HISS predicts that W substituting for Zr (site 3 of 3) in HfZr5P6 [C2/m] (1 in 15) has an electronic DOS in a window of about ±0.4 eV centered on the Fermi energy of 0.392 states/eV per atom.